| crystal | symmetry | case | functional | result | lab value |
|---|---|---|---|---|---|
| HfH2Se | R3m | - | r²SCAN | elastic constant (C11) 244 GPa; elastic constant (C12) 70.3 GPa; elastic constant (C13) 39.1 GPa; elastic constant (C33) 240 GPa; elastic constant (C44) 58.1 GPa; elastic constant (C14) 11.6 GPa | - |
| CaPd₆Sb₄ | P6̄m2 | - | r²SCAN | states at Fermi level with spin-orbit coupling 0.39 per eV per atom | - |
| YCu₂B₂C | I4/mmm | - | r²SCAN | volume 11 Å³ per atom | - |
| Sr2MnRh3Sb4 | P-4m2 | - | r²SCAN | sizes of spin moments (with spin-orbit coupling, Mn) 4.03 μB | - |
| Ca₃Pd₂Au₇ | R3̄m | - | r²SCAN | mean interband ε2 from 800 to 2500 nm 36 | - |
| C12H9FOS2 | P21 | - | HSE06 | calculated least direct gap 3.15 eV; calculated band gap with spin-orbit coupling 3.13 eV | - |
| Ba₃Lu₂O₅Se | P4/mmm | - | r²SCAN | elastic constant (C11) 161 GPa; elastic constant (C12) 81.8 GPa; elastic constant (C13) 46.3 GPa; elastic constant (C33) 90.0 GPa; elastic constant (C44) 26.2 GPa; elastic constant (C66) 65.2 GPa | - |
| Ca2Mg3Zn3Ge3 | P-62m | - | r²SCAN | interband ε2 (0.5 eV) 11; interband ε2 (0.75 eV) 22; interband ε2 (1 eV) 19; interband ε2 (1.25 eV) 10; interband ε2 (1.5 eV) 9.4; interband ε2 (2 eV) 14 | - |
| AuRhSe₂ | R3̄m | - | r2SCAN shifted to the HSE06 gap | refractive index at long wavelengths 3.40; electronic permittivity 11.5; refractive index at 589 nm 4.49; birefringence at long wavelengths 0.300; birefringence at 589 nm 0.626; onset of direct absorption at 1 per μm 1.98 eV | - |
| BaZnGa | Imm2 | - | r²SCAN | unscreened plasma energy of free electrons 2.57 eV; least unscreened plasma energy over polarisations 2.27 eV; lowest plasmon 10.68 eV; sunlight absorbed by an opaque piece 44 %; daylight through a 10 nm film 21 %; width of hyperbolic range 0.00 eV | - |
| C₃H₇NS | P2₁2₁2₁ | - | r2SCAN+rVV10 | bulk modulus 11 GPa | - |
| Sc4Ir3Pd | P4/mmm | - | r²SCAN | unscreened plasma energy of free electrons 4.78 eV; least unscreened plasma energy over polarisations 4.13 eV; lowest plasmon 12.12 eV; plasmonic quality −ε1/ε2 at 633 nm 0.63; sunlight absorbed by an opaque piece 39 %; daylight through a 10 nm film 42 % | - |
| Kurrol's salt (NaPO3) | P21/c | - | r²SCAN | energy above hull 10 meV/atom; cohesive energy 4.99 eV/atom; density 2.62 g/cm³ | density = 2.54 g/cm³ (Kurrol's salt, monoclinic, single crystal, pycnometry or flotation) |
| SrCaMgSbAs | Cmc21 | - | r2SCAN+rVV10 | bulk over shear modulus 1.67; longitudinal sound speed 4.42 km/s; transverse sound speed 2.55 km/s; mean sound speed 2.83 km/s; Debye temperature 273 K; minimum lattice thermal conductivity 0.56 W/(m K) | - |
| ScFePd₆ | Fm3̄m | - | r2SCAN + spin-orbit coupling | orbital moments (spins along a, Sc) -0.002 μB; orbital moments (spins along a, Fe) 0.049 μB; orbital moments (spins along a, Pd) 0.017 μB | - |
| C9H11N3O2 | P-1 | - | r2SCAN+rVV10 shifted to the HSE06 gap | refractive index at 589 nm (at 46° from b) 1.51; refractive index at 589 nm (at 47° from b) 1.80; refractive index at 589 nm (at 11° from c) 1.88 | - |
| Ag₅Al₂ | P1̄ | - | r²SCAN | resistivity times mean free path along worst axis 11.3 ×10⁻¹⁶ Ω m² | - |
| Sr₂ScAlTe₅ | Cmc2₁ | - | r2SCAN+rVV10 | mean Bader basin volume (Sr) 20.5 Å³; mean Bader basin volume (Sc) 12.1 Å³; mean Bader basin volume (Al) 8.2 Å³; mean Bader basin volume (Te) 45.2 Å³ | - |
| K₅TlCl₆ | C2/m | - | r2SCAN shifted to the HSE06 gap + spin-orbit coupling | onset of direct absorption at 1 per μm 5.10 eV; calculated onset above band gap 0.00 eV; onset of direct absorption at 10 per μm 5.13 eV; direct absorption at 589 nm 0.00 per μm; efficiency of an ideal solar cell 0.5 μm thick by direct absorption 0.0 % | - |
| NbWMo2 | F-43m | - | r²SCAN | electrons per atom (filled shells, Nb 4d) 4.2; band centre from the Fermi level (filled shells, Nb 4d) -2.48 eV; electrons per atom (filled shells, W 5d) 4.9; band centre from the Fermi level (filled shells, W 5d) -2.49 eV; electrons per atom (filled shells, Mo 4d) 5.2; band centre from the Fermi level (filled shells, Mo 4d) -2.57 eV | - |
| K₂BaMgSb₂ | Pmc2₁ | Mössbauer hyperfine parameters of 121Sb | r2SCAN+rVV10 | mean isomer shift against InSb 1.19 mm/s | - |
| Ba₂IrAgN | P4/mmm | - | r2SCAN+rVV10 | daylight through a 10 nm film 41 %; width of hyperbolic range 0.00 eV; mean interband ε2 from 800 to 2500 nm 8.0 | - |
| TmAgGe | P6̄2m | - | r²SCAN | electrons per atom (filled shells, Ge 4p) 3.4; band centre from the Fermi level (filled shells, Ge 4p) -2.83 eV | - |
| K₂B₄O₅(OH)₄·H₂O | P1̄ | - | r²SCAN | bulk over shear modulus 2.36; longitudinal sound speed 4.97 km/s; transverse sound speed 2.58 km/s; mean sound speed 2.89 km/s; Debye temperature 397 K; minimum lattice thermal conductivity 1.2 W/(m K) | - |